Calculated properties

Q: What does HSE give for Al5As3Sb2 (R3m) (cell parameters taken from Ga5As3Sb2)?
A: The calculated minimum vertical band gap is 1.389 eV.

Q: What does revPBE0 give for CdMg3SeTe3 (R3m) (at 2 GPa)?
A: The calculated minimum vertical band gap is 2.960 eV.

Task: estimate the HSE result for rubidium gallium hydride (Rb3GaH6) (Fm-3m).
Answer: calculated minimum vertical band gap 3.150 eV

Q: What does DFT-LDA give for potassium lithium beryllium phosphide (KLiBe2P2) (P-3m1)?
A: The calculated minimum vertical band gap is 1.551 eV.

Task: estimate the vdW-DF-C09 result for RbCl2F (P4/mmm) (ε_[100] = -0.5%, uniaxial).
Answer: calculated minimum vertical band gap 2.050 eV

Task: estimate the HSE06+D3 result for PbBrI (R-3m).
Answer: calculated minimum vertical band gap 2.981 eV

Task: estimate the HSE result for lead tin mercury sulfide (Pb2Sn2HgS5) (Cm) (under biaxial strain of -0.75% in the (010) plane).
Answer: calculated minimum vertical band gap 1.004 eV, energy difference ΔE with respect to the unstrained lattice 0.858 meV atom⁻¹ and avg. in-plane stress (+ = tension) -0.717 GPa

Q: What does HSE give for lithium thallium zirconium fluoride (LiTlZrF6) (P312) (cell parameters taken from LiTlTiF6)?
A: The calculated minimum vertical band gap is 6.744 eV.